Simulation summary

At the DFT (PBEsol) level, a random distribution of Ta on the Sc sublattice of Al₃Sc (scandium trialuminide) (Pm3̄m, no. 221) (Sc-site fraction 48%, overall site fraction 12.0/100) shows a typical distance from Ta to the nearest Ta of 4.01 Å, a typical distance from Ta to the nearest Sc of 3.99 Å, a typical distance from Ta to the nearest Al of 2.79 Å, a typical distance from Sc to the nearest Sc of 4.00 Å, a typical distance from Sc to the nearest Al of 2.84 Å and a typical distance from Al to the nearest Al of 2.81 Å.